We ran AM05 on Mn replacing Y (17-fold site) in YSi3 [I4/mmm] (substitution level 1/8) and found that its density of states within about 0.4 eV of the Fermi level is 0.397 states/eV per atom, its spin polarisation near the Fermi level is -5.83 %, its net spin moment of the cell is 3.743 μB and its largest spin moment on one atom is 3.519 μB.

When Al3Co2RhHf3(10-10) [P-62m] (17.8 Å film) is calculated with hybrid DFT (HSE06), the work function is 3.98 eV.

We ran PBEsol+D3(BJ) on BiLaCa2O6(11-20) [R-3] (12.0 Å film) (remark: doubtful: it includes the strain energy of another functional's geometry) and found that its surface energy is 1.31 J/m².

When the (11-20) surface of YScAu2Ga2 [P-3m1] (6.6 Å film) is calculated with DFT-PBEsol, the surface energy is 1.60 J/m².

We ran DFT (r2SCAN) on AlGaTe3(010) [Cc] (12.6 Å film) and found that its surface energy is 0.35 J/m².

We ran DFT (r2SCAN) on Mo4W2NbTa2(100) [C2/m] (12.8 Å film) and found that its work function is 4.23 eV.

When CoTiGe(100) [Pnma] (9.2 Å film) is calculated with DFT (r2SCAN), the mean distance to the nearest neighbour is 2.373 Å, the distance between the film's outermost nuclei is 8.269 Å and the shortest distance between two atoms is 2.318 Å.

When NaCl-type DyS is calculated with BEEF-vdW (remark: not the ground state), the net magnetic moment is 2.21 μB per atom.